Simulation summary

Within WC, TaIrCu₄ (F4̄3m) is found to have a mean density of states in a window of roughly ±0.4 eV centred on E_F of 0.373 states/eV per atom.

Within PBE0, Ge7Si7C2 (P1) is found to have a theoretical largest energy gap near the Fermi level of 0.316 eV and a theoretical HOMO-LUMO gap of 0.316 eV.

The (100) facet of SrAu₂SiSe₄ (I222) (9.8 Å film) was studied in r2SCAN+D4, where its surface energy per unit area equals 0.61 J m-2.

Within r2SCAN, the (010) facet of Sr₂IrAuIn₄ (Amm2) (11.2 Å film) is found to have a surface energy per unit area of 0.96 J m-2.

The (101) facet of V₅Ir₄Pt (P4/mmm) (10.7 Å film) was studied in optB88-vdW, where its mean density of states in a window of roughly ±0.2 eV centred on E_F equals 0.981 states/eV per atom.

Within PBEsol, a neutral native iridium interstitial in Y₃Sc₃IrTe₂ (P31m) (27-atom cell, from the pure elements) is found to have an E_form of 0.29 eV.

Within PBEsol, Ag substituting for Si in Nb3Si2 (P4/mbm) (1 in 12) is found to have a substitutional energy of 2.25 eV.

Within HISS, a substitutional silicon impurity at the gallium site in ordered In₀.₃₇₅Ga₀.₁₂₅Al₀.₅P (P3m1) (1 in 4) (remark: doubtful) is found to have a theoretical largest energy gap near the Fermi level of 1.177 eV, a net spin magnetisation per cell of 0.500 μB and a maximum spin magnetic moment on a single atom of 0.029 μB.